In the lab, CrKS2 (NaHF2 type, R-3m) shows a = 3.62, c = 21.16 Å (hexagonal axes). According to r²SCAN, O3-CrKS2 (magnetic moments reversed on every other (0001) plane) has a unit cell dimension a of 3.648 Å, a length of lattice vector c of 21.25 Å, a crystallographic density D_x of 3.157 g/cm^3 and a ⟨d_NN⟩ of 2.617 Å.
According to GGA-PBEsol, phenacite-type Ge3N4 ([1-100] axis strained uniaxially by +2.4%) has an effective mass of electrons of 0.24 m_0.
At the GGA-PBE level, Cd2SSe (R3m) (R3m-type order, 12% pairs of dissimilar atoms) shows a crystallographic density D_x of 4.995 g/cm^3, a ⟨d_NN⟩ of 2.611 Å, a unit cell dimension a of 4.288 Å and a length of lattice vector c of 84.13 Å.
As measured, GaP (F-43m) has a smallest direct gap of 2.9 eV (0 K). At the HSE06+D3(BJ) level, zinc-blende GaP (F-43m) shows a computed direct band gap of 2.884 eV.